Calculations on the (100) surface of In3AsSSe2 [Pmn21] (8.2 Å film) with HSE06 hybrid DFT yield an average nearest-neighbor distance of 2.512 Å, a z_max − z_min of the slab's atomic positions of 8.226 Å and a shortest interatomic contact of 2.402 Å.
Calculations on the (010) surface of CoCuInBi [Pmc21] (5.5 Å slab) with GGA-PBEsol yield an average nearest-neighbor distance of 2.551 Å, a z_max − z_min of the slab's atomic positions of 4.201 Å and a shortest interatomic contact of 2.508 Å.
Calculations on the (10-10) surface of YAuO2 [P63/mmc] (12.2 Å slab) with r2SCAN meta-GGA yield an average nearest-neighbor distance of 2.068 Å, a z_max − z_min of the slab's atomic positions of 11.10 Å and a shortest interatomic contact of 2.013 Å.
With GGA-PBEsol, we obtain for a (110) film of Sr2Ni3 (about 9 Å thick, with Ca for the outermost Sr) an average nearest-neighbor distance of 2.523 Å, a thickness excluding van der Waals radii of 7.862 Å and a nearest-neighbor distance between a substituted site and the rest of the film of 2.702 Å.
With GGA-PBEsol, we obtain for the (001) surface of SnS [P4/nmm] (17.2 Å film) an average nearest-neighbor distance of 2.599 Å, a z_max − z_min of the slab's atomic positions of 14.72 Å and a shortest interatomic contact of 2.588 Å.
With GGA-PBEsol, we obtain for a slab model of the (100) surface of LaPtAuAl2 (≈9-Å-thick layer with the outermost Al substituted by Mg, indices in the ordered crystal's lattice basis) an average nearest-neighbor distance of 2.636 Å, a thickness excluding van der Waals radii of 7.586 Å and a nearest-neighbor distance between a substituted site and the rest of the film of 2.666 Å.
With r2SCAN meta-GGA, we obtain for the (11-20) surface of Hf4GeC2Bi [P-6m2] (5.0 Å slab) an average nearest-neighbor distance of 2.340 Å, a z_max − z_min of the slab's atomic positions of 4.371 Å and a shortest interatomic contact of 2.124 Å.
With GGA-PBEsol, we obtain for the (110) surface of Zr3Pd2Al [P4/mmm] (8.5 Å slab) an average nearest-neighbor distance of 2.799 Å, a z_max − z_min of the slab's atomic positions of 6.516 Å and a shortest interatomic contact of 2.743 Å.
Calculations on the (100) surface of Sr2PtI [P21/m] (12.3 Å slab) with r2SCAN meta-GGA yield an average nearest-neighbor distance of 3.142 Å, a z_max − z_min of the slab's atomic positions of 10.32 Å and a shortest interatomic contact of 2.849 Å.
Calculations on the (110) surface of InGaBi2 [I-42d] (6.9 Å slab) with r2SCAN meta-GGA yield an average nearest-neighbor distance of 2.785 Å, a z_max − z_min of the slab's atomic positions of 5.344 Å and a shortest interatomic contact of 2.726 Å.
With r2SCAN meta-GGA, we obtain for the (001) surface of Sr4Zn [I4/m] (8.0 Å slab) an average nearest-neighbor distance of 3.352 Å, a z_max − z_min of the slab's atomic positions of 6.191 Å and a shortest interatomic contact of 3.268 Å.
Calculations on a slab model of the (100) surface of Pd8Au3 (around 8 Å thick, {510} surface in the parent cubic setting, substitutional Ag on the outermost Pd sites) with GGA-PBEsol yield an average nearest-neighbor distance of 2.735 Å, a thickness excluding van der Waals radii of 8.095 Å and a nearest-neighbor distance between a substituted site and the rest of the film of 2.754 Å.